{"formula": "Cu", "sg": "Fm-3m", "case": "O atoms dispersed at random in the lattice interstices, 5.8 defects per 100 lattice sites", "xc": "PBEsol", "d_min(O–O) [angstrom]": 2.53, "minimum O–Cu nearest-neighbor distance [angstrom]": 1.86, "d_min(Cu–Cu) [angstrom]": 2.31}
{"formula": "Al", "sg": "Fm-3m", "case": "O atoms dispersed at random in the lattice interstices, 5.8 defects per 100 lattice sites", "xc": "PBEsol", "d_min(O–O) [angstrom]": 2.72, "minimum O–Al nearest-neighbor distance [angstrom]": 1.86, "d_min(Al–Al) [angstrom]": 2.67}
{"formula": "Pd₂Si", "sg": "P-62m", "case": "O atoms dispersed at random in the lattice interstices, 12.2 defects per 100 lattice sites", "xc": "PBEsol", "remark": "from only two cells; the lattice partly rebuilt itself on relaxing; a cell changed shape, which a film might not allow", "d_min(O–O) [angstrom]": 2.68, "minimum O–Si nearest-neighbor distance [angstrom]": 1.64, "minimum O–Pd nearest-neighbor distance [angstrom]": 2.12, "d_min(Si–Si) [angstrom]": 2.91, "minimum Si–Pd nearest-neighbor distance [angstrom]": 2.24, "d_min(Pd–Pd) [angstrom]": 2.60}
{"formula": "Ir", "sg": "Fm-3m", "case": "O atoms dispersed at random in the lattice interstices, 12.0 defects per 100 lattice sites", "xc": "PBEsol", "d_min(O–O) [angstrom]": 2.48, "minimum O–Ir nearest-neighbor distance [angstrom]": 1.92, "d_min(Ir–Ir) [angstrom]": 2.43}
{"formula": "Mo₇₂N₁₈O₁₀ with an amorphous structure", "case": "prepared by the melt-quenching technique", "xc": "PBEsol", "remark": "a learned potential made the glass", "minimum O–O nearest-neighbour separation [angstrom]": 2.38, "d_min(O–N) [angstrom]": 2.46, "d_min(O–Mo) [angstrom]": 1.94, "minimum N–N nearest-neighbour separation [angstrom]": 2.39, "d_min(N–Mo) [angstrom]": 1.94, "minimum Mo–Mo nearest-neighbour separation [angstrom]": 2.40}
{"formula": "CuAl₂", "sg": "I4/mcm", "case": "O atoms dispersed at random in the lattice interstices, 2.9 defects per 100 lattice sites", "xc": "PBEsol", "d_min(O–O) [angstrom]": 4.41, "minimum O–Cu nearest-neighbor distance [angstrom]": 3.01, "minimum O–Al nearest-neighbor distance [angstrom]": 1.88, "d_min(Cu–Cu) [angstrom]": 2.36, "minimum Cu–Al nearest-neighbor distance [angstrom]": 2.48, "d_min(Al–Al) [angstrom]": 2.62}
{"formula": "W₆₅O₃₅ with an amorphous structure", "case": "prepared by the melt-quenching technique", "xc": "PBEsol", "remark": "its elements have begun to separate, so it may depend on the cell's size; not fully relaxed; a learned potential made the glass", "minimum O–O nearest-neighbour separation [angstrom]": 2.26, "d_min(O–W) [angstrom]": 1.77, "minimum W–W nearest-neighbour separation [angstrom]": 2.46}
{"formula": "TiN", "sg": "Fm-3m", "case": "oxygen atoms randomly occupying nitrogen lattice sites, concentration 6% on the nitrogen sublattice, 2.9 per 100 sites overall", "xc": "PBEsol", "d_min(O–O) [angstrom]": 2.92, "minimum O–N nearest-neighbor distance [angstrom]": 2.94, "minimum O–Ti nearest-neighbor distance [angstrom]": 2.11, "d_min(N–N) [angstrom]": 2.94, "minimum N–Ti nearest-neighbor distance [angstrom]": 2.01, "d_min(Ti–Ti) [angstrom]": 2.85}
{"formula": "MoSi₂", "sg": "I4/mmm", "case": "O atoms dispersed at random in the lattice interstices, 5.8 defects per 100 lattice sites", "xc": "PBEsol", "d_min(O–O) [angstrom]": 2.25, "minimum O–Mo nearest-neighbor distance [angstrom]": 2.02, "minimum O–Si nearest-neighbor distance [angstrom]": 1.64, "d_min(Mo–Mo) [angstrom]": 2.85, "minimum Mo–Si nearest-neighbor distance [angstrom]": 2.41, "d_min(Si–Si) [angstrom]": 2.28}
{"formula": "Mo₃Al", "sg": "Pm-3n", "case": "O atoms dispersed at random in the lattice interstices, 6.2 defects per 100 lattice sites", "xc": "PBEsol", "d_min(O–O) [angstrom]": 2.34, "minimum O–Al nearest-neighbor distance [angstrom]": 1.73, "minimum O–Mo nearest-neighbor distance [angstrom]": 1.96, "d_min(Al–Al) [angstrom]": 3.81, "minimum Al–Mo nearest-neighbor distance [angstrom]": 2.51, "d_min(Mo–Mo) [angstrom]": 2.34}